{"formula": "Si(100)-(2×1):H with H–Si–Si–H dimers", "case": "surface Si atom (bonded to 3 Si, and to Ga of the adsorbate; level with the adsorbate-free surface's top heavy atom) beside the adsorbed product of the step Si-H* + GaMe3 → Si-GaMe2* + CH4, adsorbed at an areal density of 0.85/nm²", "xc": "HSE06 ΔSCF on r²SCAN+rVV10 geometries", "remark": "its lab check passed, but had no case like this; the product may have lower forms", "silicon 2p3/2 ionisation energy referred to the adsorbate-free surface's vacuum level after calibration against a single measured line [eV]": 103.78, "ΔBE(Si 2p3/2) vs. the substrate peak [eV]": -0.13}